First-principles data

Q: What does BLYP give for LiFeF₆ in P312, #149?
A: The magnetic moment is 0.38 μ_B/atom.

Q: What does r²SCAN give for VFeRhPt in Pmmm (+1% uniaxial strain along [001]) (remark: doubtful)?
A: The magnetic moment is 0.42 μ_B/atom.

Q: What does HISS give for LaCo3Pd2 in Cmmm (-3% uniaxial strain along [010], other dimensions held)?
A: The magnetic moment is 0.95 μ_B/atom.

Task: estimate the r2SCAN+SOC result for B2 NiMn in Pm3̄m, #221 (under uniaxial strain of +1.5% in the [111] direction).
Answer: magnetic moment 2.41 μ_B/atom